Calculated properties

CrF6InSc (100) (space group C2), 11.6 Å slab by r²SCAN -> magnetization M 0.44 μ_B/atom
AsFeMn (space group P-62m) by r²SCAN -> magnetization M 1.60 μ_B/atom
Ti3FeIr2 (space group P4/mmm), (110) surface, 4.1 Å film by HSE06 -> magnetization M 0.31 μ_B/atom
CoCu3Ni4 (11-20) (space group P3m1), 3.7 Å slab by SOGGA -> magnetization M 0.59 μ_B/atom
Bi2Li3Sm (space group P-3m1) by HISS -> magnetization M 0.84 μ_B/atom
nickel(II) selenite (space group Pnma) by HISS (remark: not the ground state) -> magnetization M 0.40 μ_B/atom
α-Sr2VO4 (space group I4/mmm), (100) surface, 7.6 Å film by PBEsol -> magnetization M 0.10 μ_B/atom
Ni3Pt (100) (space group I4/mmm), 9.0 Å slab by SOGGA -> magnetization M 0.65 μ_B/atom